DFT results

Compound & System & Functional & Remark & Result \\
\hline
C dangling bond with three Si neighbors and an added F atom near the polar 4H-SiC/SiO2 interface in model 2 & 1.0 Å into the 4H-SiC from interface 2, the C face, (000-1), of 4H-SiC against SiO2 & HSE06 hybrid DFT & one site in one model; the site was built around H, so may be tight; a lower structure may be missing; not checked against measurements & defect passivation energy (products minus reactants) for a molecular F2 reservoir, with E_F midway between the VBM and CBM of 4H-SiC -2.69 eV; ΔE_r of passivation by HF releasing 1/2 H2 (ΔE_r < 0 exothermic), E_F = midgap of 4H-SiC 0.21 eV \\
near-interface V_O–F complex for HfO2/SiO2 on Si(001) & 0.1 Å into the amorphous SiO2 from interface 1, the upper (001) face of Si against SiO2 & HISS & one site in one model; not checked against measurements & passivation reaction energy ΔE_r (products minus reactants, F2 molecules as the atom reservoir, E_F at mid-gap of Si) -3.64 eV; reaction energy ΔE of defect + HF → passivated defect + 1/2 H2 (Fermi level at Si midgap, negative when exothermic) -0.59 eV \\
O vacancy decorated with 2 F near the interface of Al2O3 on an As-terminated GaAs(001) substrate & 1.8 Å into the amorphous Al2O3 from interface 1, the upper As-terminated (001) face of GaAs against Al2O3 & HSE06 hybrid DFT & one site in one model; not checked against measurements & final-minus-initial energy of the passivation reaction, exchanging atoms with molecular F2, at E_F = E_v + E_g/2 of GaAs -9.71 eV; passivation reaction energy (negative if exothermic) from 2 HF, releasing H2 (Fermi level at mid-gap of GaAs) -3.90 eV \\
defect complex V_O + 2 F near the heterointerface of an amorphous La2O3 film on amorphous SiO2 & 1.8 Å into the amorphous La2O3 from interface 1 & HSE06 hybrid DFT & one site in one model; the defect moves or rebonds away from this site; a lower structure may be missing; includes a wider rearrangement of the stack; not checked against measurements & reaction energy of passivation with F2 as the atomic reservoir, E_F at midgap of amorphous La2O3 (negative if exothermic) -8.49 eV; ΔE for passivation by 2 HF with H2 released, negative if exothermic, E_F at mid-gap of a-La2O3 -2.68 eV \\
Si dangling bond (backed by two Si and one Ge) with added F near the interface of nitrided SiO2 on Si0.75Ge0.25(110) strained to Si & 0.7 Å into the Si0.75Ge0.25 from interface 1 & r2SCAN meta-GGA & one site in one model; the site was built around H, so may be tight; a lower structure may be missing; not checked against measurements & final-minus-initial energy of the passivation reaction, exchanging atoms with molecular F2, at E_F = E_v + E_g/2 of Si0.75Ge0.25 -4.88 eV; passivation energy E_pass (HF in, 1/2 H2 out, negative = exothermic) at midgap Fermi level of Si0.75Ge0.25 -2.06 eV \\
complex of one oxygen vacancy and 2 fluorine atoms near the m-HfO2(001)/a-SiO2 interface & 1.5 Å into the monoclinic HfO2 from interface 1 & HISS & one site in one model; a lower state of another sort isn't counted; not checked against measurements & passivation reaction energy (negative if exothermic) exchanging atoms with F2 molecules (Fermi level at mid-gap of monoclinic HfO2) -9.29 eV; passivation reaction energy (negative if exothermic) from 2 HF, releasing H2 (Fermi level at mid-gap of monoclinic HfO2) -3.21 eV \\
an N vacancy with added 2 F near the interface of SiO2 on the polar faces of GaN & 1.3 Å into the GaN from interface 1, the Ga face, (0001), of GaN against SiO2 & HISS & one site in one model; the defect moves or rebonds away from this site; includes a wider rearrangement of the stack; a lower state of another sort isn't counted; its rebonding leaves an atom further out short of a bond; not checked against measurements & final-minus-initial energy of the passivation reaction, exchanging atoms with molecular F2, at E_F = E_v + E_g/2 of GaN -7.45 eV; passivation reaction energy (negative if exothermic) from 2 HF, releasing H2 (Fermi level at mid-gap of GaN) -1.37 eV \\
substitutional nitrogen (N_O) with additional fluorine near the a-SiO2/a-InGaZnO4 heterointerface & 3.0 Å into the amorphous InGaZnO4 from interface 1 & r2SCAN meta-GGA & one site in one model; includes a wider rearrangement of the stack; an unsure charge correction; its depth differs with its charge; not checked against measurements & reaction energy of passivation with F2 as the atomic reservoir, E_F at midgap of amorphous InGaZnO4 (negative if exothermic) -2.96 eV; passivation energy relative to HF less 1/2 H2, E_F at midgap of amorphous InGaZnO4 (negative if exothermic) -0.14 eV \\
near-interface V_N–F complex for h-BN on single-layer MoS2 & 1.8 Å into the h-BN from interface 1 & HISS & one site in one model; includes a wider rearrangement of the stack; not checked against measurements & passivation energy with atoms taken from or released to F2 molecules, E_F at mid-gap of 1L MoS2 (negative exothermic) -4.28 eV; passivation reaction energy (negative if exothermic) from HF, releasing 1/2 H2 (Fermi level at mid-gap of monolayer MoS2) -1.24 eV \\
indium dangling bond with two P neighbours and one O neighbour plus an added F atom, near an Al2O3/InP(001) (In-terminated) interface & 0.3 Å into the InP from interface 2, the lower cation-terminated (001) face of InP against Al2O3 & HSE06 hybrid DFT & one site in one model; the defect moves or rebonds away from this site; the site was built around H, so may be tight; a lower structure may be missing; the passivant also bonds to other atoms; not checked against measurements & final-minus-initial energy of the passivation reaction, exchanging atoms with molecular F2, at E_F = E_v + E_g/2 of InP -3.71 eV; passivation energy E_pass (HF in, 1/2 H2 out, negative = exothermic) at midgap Fermi level of InP -0.81 eV \\
oxygen vacancy with incorporated fluorine near the interface between amorphous ZrO2 and the amorphous Al2O3 beneath it & 1.8 Å into the amorphous ZrO2 from interface 1 & r2SCAN meta-GGA & one site in one model; a lower structure may be missing; not checked against measurements & reaction energy of passivation with F2 as the atomic reservoir, E_F at midgap of amorphous ZrO2 (negative if exothermic) -4.05 eV; passivation energy relative to HF less 1/2 H2, E_F at midgap of amorphous ZrO2 (negative if exothermic) -1.23 eV \\
normal Si–Si bond plus one extra F atom near the interface of SiO2 with strain-relaxed Si0.25Ge0.75(001) & 0.7 Å into the Si0.25Ge0.75 from interface 2 & r2SCAN meta-GGA & one site in one model; the passivant doesn't stay bonded at the defect; the defect moves or rebonds away from this site; not checked against measurements & final-minus-initial energy of the passivation reaction, exchanging atoms with molecular F2, at E_F = E_v + E_g/2 of Si0.25Ge0.75 -3.52 eV; passivation energy E_pass (HF in, 1/2 H2 out, negative = exothermic) at midgap Fermi level of Si0.25Ge0.75 -0.70 eV \\
defect complex V_O + 2 F near the heterointerface of an amorphous HfO2 film on amorphous InGaZnO4 & 5.7 Å into the amorphous HfO2 from interface 1 & HSE06 hybrid DFT & one site in one model; a lower structure may be missing; not checked against measurements & reaction energy of passivation with F2 as the atomic reservoir, E_F at midgap of amorphous InGaZnO4 (negative if exothermic) -4.30 eV; ΔE for passivation by 2 HF with H2 released, negative if exothermic, E_F at mid-gap of a-InGaZnO4 1.51 eV \\
N vacancy with added 2 F near the interface of pseudomorphic Al0.25Ga0.75N on GaN(0001) & 1.6 Å into the GaN from interface 1, the Ga face, (0001), of GaN against Al0.25Ga0.75N & HSE06 hybrid DFT & one site in one model; not checked against measurements & final-minus-initial energy of the passivation reaction, exchanging atoms with molecular F2, at E_F = E_v + E_g/2 of GaN -6.57 eV; passivation reaction energy (negative if exothermic) from 2 HF, releasing H2 (Fermi level at mid-gap of GaN) -0.76 eV \\
V_N–F complex near the Si(001)/Si3N4 interface & 0.3 Å into the amorphous Si3N4 from interface 1 & HISS & one site in one model; the carrier is trapped on other atoms nearby; the defect moves or rebonds away from this site; includes a wider rearrangement of the stack; not checked against measurements & passivation reaction energy ΔE_r (products minus reactants, F2 molecules as the atom reservoir, E_F at mid-gap of Si) -6.31 eV; reaction energy ΔE of defect + HF → passivated defect + 1/2 H2 (Fermi level at Si midgap, negative when exothermic) -3.27 eV \\